First-principles data

formula & space group & system & theory & remark & enthalpy of formation [eV per atom] & measured \\
\hline
HgZnSe2 & P3m1 & - & PBEsol+D3(BJ) & doubtful: it includes the strain energy of another functional's geometry & -0.31 & - \\
O7 V1 Y3 & C222$_1$ & - & PBE+U & - & -3.53 & - \\
Y2Ga2AlN5 & R-3m & - & MACE-MPA-0+D3(BJ) (machine-learned potential) & - & -0.96 & - \\
B4 N3 P1 & Imm2 & - & PBE+D3 & doubtful: it includes the strain energy of another functional's geometry & -0.53 & - \\
Cs2 I6 Pb1 Sn1 & P4/mmm & - & GGA-PBE & - & -1.10 & - \\
Hf1 S4 Zr1 & - & ultrathin sheet & MACE-MPA-0 (machine-learned potential) & - & -1.55 & - \\
K2PdBr4 & P4/mmm & - & PET-OMAD-S (machine-learned potential) & - & -1.27 & formation enthalpy -908.8 kJ/mol, or -1.346 eV/atom \\
Hf1 S1 Se1 & P$\bar{3}$m1 & P$\bar{3}$m1 atomic arrangement with 38% mixed pairs & PET-MAD-S 1.6+D3(BJ) (machine-learned potential) & - & -1.72 & - \\